First-principles data

r2SCAN gives Mg4ZnSe5 in P2_1, monoclinic an incompressibility of 52 GPa.